1. orthorhombic BaPdP$_2$ (#38): r2SCAN+rVV10 resistivity–mean free path product along the worst axis 57.3 ×10⁻¹⁶ Ω m²
2. cubic CuAlGe (#216): r2SCAN single-crystal elastic constant C11 135 GPa, single-crystal elastic constant C12 85.0 GPa, single-crystal elastic constant C44 58.4 GPa